## Mo in Im3̄m, #229, vacancy-mediated jump of one Sb solute atom into an adjacent vacant Mo site, 2.73 Å jump with fractional vector 0.5, 0.5, 0.5
PBEsol + a wind-force scattering model results
remark: the same calculation in r2SCAN missed its lab check; its sign is often wrong in transition metals
electron-wind coefficient K, the wind's effective charge times the resistivity (negative if pushed along the electron flow) (current along the jump): 75 μΩ cm

## Ta in Im3̄m, #229, vacancy-mediated jump of one Sb solute atom into an adjacent vacant Ta site, 2.86 Å jump with fractional vector 0.5, 0.5, 0.5
LAK + a wind-force scattering model results
remark: the same calculation in r2SCAN missed its lab check; its sign is often wrong in transition metals
electron-wind coefficient K, the wind's effective charge times the resistivity (negative if pushed along the electron flow) (current along the jump): 98 μΩ cm

## Ru in P6₃/mmc, #194, vacancy-mediated jump of one Si solute atom into an adjacent vacant Ru site, 2.7 Å jump with fractional vector 1, 1, 0
RPBE + a wind-force scattering model results
remark: the same calculation in r2SCAN missed its lab check; its sign is often wrong in transition metals
electron-wind coefficient K, the wind's effective charge times the resistivity (negative if pushed along the electron flow) (current along the jump): 99 μΩ cm

## Al in Fm3̄m, #225, vacancy-mediated jump of one Mg solute atom into an adjacent vacant Al site, 2.83 Å jump with fractional vector 0, 0.5, 0.5
r2SCAN + a wind-force scattering model results
remark: this method missed its lab check; the calculated sign isn't robust
electron-wind coefficient K, the wind's effective charge times the resistivity (negative if pushed along the electron flow) (current along the jump): 4 μΩ cm